RbVBr3 (P6_3/mmc), (10-10) surface, 19.0 Å thick film | HSEsol | total magnetic moment per atom 0.60 μB per atom
CaPd4Sn2 (I4/mcm), Cu_Pd, 1/16 substitution | r²SCAN | DOS within ~0.4 eV of E_F 0.378 states/eV per atom
Al6P2AsSb3 (P3m1), neutral P-on-As antisite, 48-atom cell, from the pure elements | vdW-DF3-opt2 (remark: doubtful: it includes the strain energy of another functional's geometry) | defect formation energy -0.18 eV
Hf2WTiO8 (Imm2) | PBEsol | formation enthalpy -2.94 eV atom⁻¹
dicalcium plumbide (Ca2Pb) (Pnma), (100) surface, 11.0 Å thick film | HSE06 | theoretical band-gap energy 0.63 eV [measured: bulk Ca2Pb (PbCl2 type, Pnma): band gap 0.46 eV]
Fe3As (P6_3/mmc), (0001) surface, 4.2 Å thick film | PBEsol | theoretical band-gap energy 0.00 eV
Cs2KRhF6 (Fm-3m) | r²SCAN | cell parameter a 9.062 Å [measured: a = 9.049 Å (elpasolite, powder)]
La2Pt4Ga3Si (P-4m2) | HSE06 | DOS within ~0.4 eV of E_F 0.454 states/eV per atom
Sc2Ti2Sn2O (I4/mmm), (100) surface, 8.2 Å film | r²SCAN | DOS within ~0.2 eV of E_F 1.103 states/eV per atom
NbW3S5Te3 (P3m1), Sb_Te (site 1 of 3), 1/12 substitution | PET-MAD-S 1.6 (machine-learned potential) (remark: doubtful: it includes the strain energy of another functional's geometry) | energy of substitution 0.65 eV
La2CoPtGe4 (Amm2), (010) surface, 10.7 Å thick film | PBEsol | DOS within ~0.2 eV of E_F 0.645 states/eV per atom
Co4NiCu (P3m1) | r²SCAN | transverse acoustic velocity v_T in polycrystalline form 3.144 km s⁻¹ | Debye temperature (elastic) 473.5 K
ScZrZn2 (Fm-3m), (110) surface, 9.3 Å film | r²SCAN+SOC | E_surf 1.58 J m⁻²
LiCaMgSiN3 (C2/m) | HSE06 | formation enthalpy -1.11 eV atom⁻¹
LuSb5TeO12 (P1) | SOGGA11 (remark: doubtful: it includes the strain energy of another functional's geometry) | formation enthalpy -1.07 eV atom⁻¹
CdSnGe2O6 (C2/c) | HSE06 | theoretical smallest valence-to-conduction band gap at the same k-point 2.151 eV
Ba3Pd7In2, (100)-oriented film, ca. 14 Å thick, in the ordered crystal's own setting, outermost In sites occupied by Mg | HSE06 | theoretical band-gap energy 0.00 eV
Zr3IrRhNiAl3 (P3), neutral Al-on-Zr antisite, 27-atom cell, from the pure elements | HSE06 (remark: doubtful: it includes the strain energy of another functional's geometry) | defect formation energy 1.09 eV
Sc6Ru5Fe (Immm), Sc_Ru^0 (site 2 of 3), periodic cell with 24 atoms | PBEsol | mean outward NN displacement Δr around the defect 0.032 Å | maximum host-atom displacement 0.206 Å
ordered Hf0.25Zr0.75S2 (R-3m), 2D sheet, 1L | r²SCAN+D3(BJ) | energy of cleavage 0.31 J m⁻²
InSbSe (Pm), 2D sheet, thickness of 4 layers | PBEsol+D3 (remark: doubtful) | E_vac − E_VBM 3.96 eV
HfCrPt6 (P4/mmm), Nb_Hf, 1/4 substitution | PBEsol | DOS within ~0.4 eV of E_F 0.842 states/eV per atom | spin polarization P close to the Fermi level 55.28 % | total spin magnetic moment of the cell 12.14 Bohr magnetons | largest atomic spin magnetic moment 3.067 Bohr magnetons
Au8Ag3Al2 (Cmmm), (010) surface, 22.4 Å thick film | LDA (remark: doubtful: it includes the strain energy of another functional's geometry) | E_surf 1.51 J m⁻²
Nb2In (I4/mmm) | SG4 | DOS within ~0.4 eV of E_F 0.891 states/eV per atom